| formula | symmetry | system | functional | remark | result |
|---|---|---|---|---|---|
| Sc6As2Te3Se | C2/m | neutral Sc vacancy (next to 2 As, 1 Se and 3 Te), 36-atom cell, from the pure elements | DFT (r2SCAN) | - | ΔE_f 1.5 eV |
| KFe2Se3 | Cmcm, orthorhombic | - | HSE12 | - | net magnetization 1.0 Bohr magnetons per atom |
| TaW2MoAs6 | Cm, monoclinic | neutral Ta on the As site (next to 1 As, 1 Mo, 2 Ta and 1 W), 30-atom host supercell, chemical potentials taken from the elemental phases | hybrid DFT (HSE06) | doubtful: it includes the strain energy of another functional's geometry | ΔE_f 1.9 eV |
| tetragonal sodium tetrahydridoborate | P4_2/nmc, tetragonal | - | hybrid DFT (HSE06) | - | calculated direct gap E_g,dir 7.689 eV |
| (10-10)-oriented CoPt2Ni3 surface | P-3m1, trigonal | 6.8 Å thick film | EAM (force field) | - | surface energy σ 2.4 J m-2 |
| RuS | - | sheet | DFT (PBEsol) | - | near-Fermi-level density of states (DOS, window half-width ≈ 0.4 eV) 0.316 states/eV per atom |
| Fe2CoAl4 | I4/mmm, tetragonal | neutral Co-site vacancy, 28-atom host supercell, chemical potentials taken from the elemental phases | DFT (PBEsol) | - | ΔE_f 1.2 eV |
| Pt2CuZn | R-3m, rhombohedral | - | DFT (PBEsol) | - | lowest Γ-point phonon frequency excluding acoustic modes (imaginary reported as negative) 54.90 cm⁻¹ |